DFT results

With DFT-r2SCAN, we obtain for Mg2Au3In in P4/mmm an interband imaginary permittivity ε″ at 0.5 eV of 111, an interband imaginary permittivity ε″ at 0.75 eV of 81, an interband imaginary permittivity ε″ at 1 eV of 43, an interband imaginary permittivity ε″ at 1.25 eV of 41, an interband imaginary permittivity ε″ at 1.5 eV of 34 and an interband imaginary permittivity ε″ at 2 eV of 14.

Calculations on Ga$_{4}$Rh$_{5}$Hf in P4/mmm with DFT-r2SCAN yield an interband imaginary permittivity ε″ at 0.5 eV of 35, an interband imaginary permittivity ε″ at 0.75 eV of 26, an interband imaginary permittivity ε″ at 1 eV of 27, an interband imaginary permittivity ε″ at 1.25 eV of 32, an interband imaginary permittivity ε″ at 1.5 eV of 23 and an interband imaginary permittivity ε″ at 2 eV of 17.

With DFT-r2SCAN, we obtain for V$_{2}$NbC in Cmcm an interband imaginary permittivity ε″ at 0.5 eV of 46, an interband imaginary permittivity ε″ at 0.75 eV of 40, an interband imaginary permittivity ε″ at 1 eV of 36, an interband imaginary permittivity ε″ at 1.25 eV of 34, an interband imaginary permittivity ε″ at 1.5 eV of 31 and an interband imaginary permittivity ε″ at 2 eV of 24.

Calculations on In$_{3}$Se$_{4}$ in C2/m with r2SCAN+rVV10 yield an interband imaginary permittivity ε″ at 3 eV of 7.7 and an interband imaginary permittivity ε″ at 5 eV of 10.

Calculations on ScZrNi2Sb2 in I-42d with DFT-r2SCAN yield an interband imaginary permittivity ε″ at 3 eV of 16 and an interband imaginary permittivity ε″ at 5 eV of 15.

Calculations on RhNiMg$_{4}$ in I422 with DFT-r2SCAN yield an interband imaginary permittivity ε″ at 0.5 eV of 35, an interband imaginary permittivity ε″ at 0.75 eV of 20, an interband imaginary permittivity ε″ at 1 eV of 22, an interband imaginary permittivity ε″ at 1.25 eV of 16, an interband imaginary permittivity ε″ at 1.5 eV of 15 and an interband imaginary permittivity ε″ at 2 eV of 12.

With DFT-r2SCAN, we obtain for InRu$_{5}$Sc$_{2}$Si$_{2}$ in P4/mbm an interband imaginary permittivity ε″ at 0.5 eV of 45, an interband imaginary permittivity ε″ at 0.75 eV of 23, an interband imaginary permittivity ε″ at 1 eV of 23, an interband imaginary permittivity ε″ at 1.25 eV of 16, an interband imaginary permittivity ε″ at 1.5 eV of 12 and an interband imaginary permittivity ε″ at 2 eV of 15.

Calculations on Pd$_{3}$ZrHf$_{2}$ in P4/mmm with DFT-r2SCAN yield an interband imaginary permittivity ε″ at 3 eV of 4.8 and an interband imaginary permittivity ε″ at 5 eV of 12.

Calculations on Au$_{2}$Ba$_{2}$Sb in C2/m with r2SCAN+rVV10 yield an interband imaginary permittivity ε″ at 3 eV of 9.4 and an interband imaginary permittivity ε″ at 5 eV of 5.9.

Calculations on AgPd$_{4}$Mg$_{3}$ in R$\bar{3}$m with DFT-r2SCAN yield an interband imaginary permittivity ε″ at 3 eV of 7.0 and an interband imaginary permittivity ε″ at 5 eV of 4.0.

With DFT-r2SCAN, we obtain for Ti$_{4}$Hf$_{3}$As$_{4}$ in Immm an interband imaginary permittivity ε″ at 0.5 eV of 40, an interband imaginary permittivity ε″ at 0.75 eV of 36, an interband imaginary permittivity ε″ at 1 eV of 30, an interband imaginary permittivity ε″ at 1.25 eV of 27, an interband imaginary permittivity ε″ at 1.5 eV of 26 and an interband imaginary permittivity ε″ at 2 eV of 20.

With DFT-r2SCAN, we obtain for L21 PbMnRh$_{2}$ an interband imaginary permittivity ε″ at 3 eV of 14 and an interband imaginary permittivity ε″ at 5 eV of 7.2.

Calculations on Ga$_{2}$In$_{3}$Zn$_{9}$ in Immm with DFT-r2SCAN yield an interband imaginary permittivity ε″ at 0.5 eV of 231, an interband imaginary permittivity ε″ at 0.75 eV of 108, an interband imaginary permittivity ε″ at 1 eV of 60, an interband imaginary permittivity ε″ at 1.25 eV of 44, an interband imaginary permittivity ε″ at 1.5 eV of 31 and an interband imaginary permittivity ε″ at 2 eV of 16.

With DFT-r2SCAN, we obtain for TaPd9Sn2 in P4/mmm an interband imaginary permittivity ε″ at 3 eV of 16 and an interband imaginary permittivity ε″ at 5 eV of 6.7.

With DFT-r2SCAN, we obtain for CrZrSi in P4/nmm an interband imaginary permittivity ε″ at 0.5 eV of 31, an interband imaginary permittivity ε″ at 0.75 eV of 22, an interband imaginary permittivity ε″ at 1 eV of 28, an interband imaginary permittivity ε″ at 1.25 eV of 32, an interband imaginary permittivity ε″ at 1.5 eV of 27 and an interband imaginary permittivity ε″ at 2 eV of 20.

With DFT-r2SCAN, we obtain for Ir$_{3}$TbB$_{2}$ in P6/mmm an interband imaginary permittivity ε″ at 3 eV of 19 and an interband imaginary permittivity ε″ at 5 eV of 11.